DFT results

DFT (PBEsol) gives WP<sub>2</sub> (No. 36) (strained +3.6% in shear between [100] and [001]) a density of electronic states g(E) within roughly 0.2 eV on either side of the Fermi level of 0.181 states/eV per atom, an elastic strain energy of 9.593 meV/atom and a tangential stress of 5.839 GPa.

DFT (PBEsol) predicts that Hf2Zr6ON (Fm-3m) (-0.5% uniaxial strain along [110]) has a density of electronic states g(E) within roughly 0.2 eV on either side of the Fermi level of 0.763 states/eV per atom, an elastic strain energy of 0.321 meV/atom and a uniaxial tensile stress (negative in compression) of -1.025 GPa.

DFT (PBEsol) gives LaRhP (No. 109) a density of electronic states g(E) within roughly 0.2 eV on either side of the Fermi level of 0.556 states/eV per atom.

SCAN+rVV10 predicts that Hf<sub>3</sub>Pd (No. 223) has a density of electronic states g(E) within roughly 0.2 eV on either side of the Fermi level of 1.085 states/eV per atom.

DFT (PBEsol) predicts that CaCuAsF (No. 129) (+0.5% uniaxial strain parallel to [100]) has a density of electronic states g(E) within roughly 0.2 eV on either side of the Fermi level of 0.402 states/eV per atom, an elastic strain energy of 0.219 meV/atom and a uniaxial tensile stress (negative in compression) of 0.282 GPa.

DFT (PBEsol) predicts that Co3Pd2Si5 (C2/m) has a density of electronic states g(E) within roughly 0.2 eV on either side of the Fermi level of 0.422 states/eV per atom.

AM05 gives UCuSn (No. 194) a density of electronic states g(E) within roughly 0.2 eV on either side of the Fermi level of 1.417 states/eV per atom, a spin polarization near E<sub>F</sub> of 39.88 % and a largest on-site spin moment of 2.274 Bohr magnetons.

r2SCAN meta-GGA gives MnSeTe (P3m1) a density of electronic states g(E) within roughly 0.2 eV on either side of the Fermi level of 0.359 states/eV per atom, a ⟨v<sub>F</sub>⟩ of 5.150 10⁵ m/s, a spin polarization near E<sub>F</sub> of 64.06 % and a largest on-site spin moment of 3.598 Bohr magnetons.

DFT (PBEsol) gives Zr4RuSi4 (C2/m) a density of electronic states g(E) within roughly 0.2 eV on either side of the Fermi level of 0.481 states/eV per atom.

vdW-DF-cx gives Co4Ir2WMo (Amm2) a density of electronic states g(E) within roughly 0.2 eV on either side of the Fermi level of 0.842 states/eV per atom, a spin polarization near E<sub>F</sub> of 5.11 % and a largest on-site spin moment of 0.357 Bohr magnetons.

DFT (PBEsol) gives Ti<sub>2</sub>TaCu<sub>6</sub> (No. 191) (P = 6 GPa) a density of electronic states g(E) within roughly 0.2 eV on either side of the Fermi level of 0.474 states/eV per atom.

DFT-LDA gives Pd<sub>2</sub>AgSn<sub>6</sub> (No. 12) a density of electronic states g(E) within roughly 0.2 eV on either side of the Fermi level of 0.389 states/eV per atom.

WC gives Be<sub>5</sub>Fe (No. 216) (+3% uniaxial strain parallel to [001]) a density of electronic states g(E) within roughly 0.2 eV on either side of the Fermi level of 0.542 states/eV per atom, a spin polarization near E<sub>F</sub> of -58.75 % and a largest on-site spin moment of 1.347 Bohr magnetons.

DFT (PBEsol) predicts that WMoIr2Ni4 (Amm2) has a density of electronic states g(E) within roughly 0.2 eV on either side of the Fermi level of 0.842 states/eV per atom.

rSCAN gives δ-WN (No. 187) a density of electronic states g(E) within roughly 0.2 eV on either side of the Fermi level of 0.486 states/eV per atom and a ⟨v<sub>F</sub>⟩ of 7.388 10⁵ m/s.

optB88-vdW gives Hf<sub>3</sub>FeCo<sub>2</sub> (No. 123) a density of electronic states g(E) within roughly 0.2 eV on either side of the Fermi level of 0.930 states/eV per atom, a spin polarization near E<sub>F</sub> of 2.78 % and a largest on-site spin moment of 0.438 Bohr magnetons.

DFT (PBEsol) gives Pu (No. 70) ((010)-plane biaxial strain: +3.6%, cell clamped out of plane) a density of electronic states g(E) within roughly 0.2 eV on either side of the Fermi level of 2.239 states/eV per atom, a ⟨v<sub>F</sub>⟩ of 2.369 10⁵ m/s, an elastic strain energy of 76.59 meV/atom and an avg. in-plane stress (+ = tension) of 18.30 GPa.

DFT (PBEsol) gives ZrAgGe<sub>2</sub> (No. 129) (remark: doubtful) a density of electronic states g(E) within roughly 0.2 eV on either side of the Fermi level of 0.442 states/eV per atom.

HSE06 hybrid DFT predicts that CdSnS (No. 156) ((0001) in-plane biaxial strain of -1.2%) has a density of electronic states g(E) within roughly 0.2 eV on either side of the Fermi level of 0.270 states/eV per atom and a ⟨v<sub>F</sub>⟩ of 8.602 10⁵ m/s.

DFT (PBEsol) gives Ni3Fe2Co (Amm2) a density of electronic states g(E) within roughly 0.2 eV on either side of the Fermi level of 0.926 states/eV per atom, a spin polarization near E<sub>F</sub> of -57.64 % and a largest on-site spin moment of 2.478 Bohr magnetons.

DFT (PBEsol) gives NiPd<sub>5</sub> (No. 12) a density of electronic states g(E) within roughly 0.2 eV on either side of the Fermi level of 1.662 states/eV per atom, a spin polarization near E<sub>F</sub> of -56.84 % and a largest on-site spin moment of 1.014 Bohr magnetons.

r2SCAN meta-GGA predicts that A15 Cr<sub>3</sub>Pt (No. 223) ((111) in-plane biaxial strain of +2.25%) has a density of electronic states g(E) within roughly 0.2 eV on either side of the Fermi level of 1.456 states/eV per atom and an avg. in-plane stress (+ = tension) of 5.631 GPa.

vdW-DF-C09 predicts that RePd<sub>5</sub>Si (No. 123) has a density of electronic states g(E) within roughly 0.2 eV on either side of the Fermi level of 0.850 states/eV per atom, a spin polarization near E<sub>F</sub> of 33.28 % and a largest on-site spin moment of 1.535 Bohr magnetons.

vdW-DF-C09 predicts that LiScRhPt (F-43m) (on the lattice of MgScRhPt) has a density of electronic states g(E) within roughly 0.2 eV on either side of the Fermi level of 0.328 states/eV per atom and a ⟨v<sub>F</sub>⟩ of 7.743 10⁵ m/s.

DFT (PBEsol) gives Y<sub>2</sub>PdCu<sub>3</sub>Ga<sub>4</sub> (No. 115) a density of electronic states g(E) within roughly 0.2 eV on either side of the Fermi level of 0.494 states/eV per atom.

AM05 gives Ta<sub>2</sub>TiGe (No. 63) a density of electronic states g(E) within roughly 0.2 eV on either side of the Fermi level of 0.723 states/eV per atom.

r2SCAN meta-GGA gives MgHf<sub>2</sub>Ni<sub>4</sub>Al (No. 164) ((10-10)-plane biaxial strain: +1%, cell clamped out of plane) a density of electronic states g(E) within roughly 0.2 eV on either side of the Fermi level of 0.597 states/eV per atom, an elastic strain energy of 2.787 meV/atom and an avg. in-plane stress (+ = tension) of 3.246 GPa.

rev-vdW-DF2 predicts that Nb<sub>2</sub>SiSe<sub>2</sub> (No. 166) has a density of electronic states g(E) within roughly 0.2 eV on either side of the Fermi level of 0.448 states/eV per atom.

r2SCAN meta-GGA gives A15 Nb<sub>3</sub>Ir ((111) in-plane biaxial strain of -1.2%) a density of electronic states g(E) within roughly 0.2 eV on either side of the Fermi level of 0.603 states/eV per atom, an elastic strain energy of 5.763 meV/atom and an avg. in-plane stress (+ = tension) of -4.279 GPa.

r2SCAN meta-GGA predicts that Fe<sub>7</sub>Al<sub>2</sub> (No. 164) (P = 10 GPa) has a density of electronic states g(E) within roughly 0.2 eV on either side of the Fermi level of 0.521 states/eV per atom, a spin polarization near E<sub>F</sub> of -25.19 % and a largest on-site spin moment of 2.486 Bohr magnetons.

DFT (PBEsol) gives In (No. 194) a density of electronic states g(E) within roughly 0.2 eV on either side of the Fermi level of 0.414 states/eV per atom.

DFT (PBEsol) gives CoNiCu3 (Imm2) (at 10 GPa) a density of electronic states g(E) within roughly 0.2 eV on either side of the Fermi level of 0.949 states/eV per atom, a spin polarization near E<sub>F</sub> of -59.94 % and a largest on-site spin moment of 1.492 Bohr magnetons.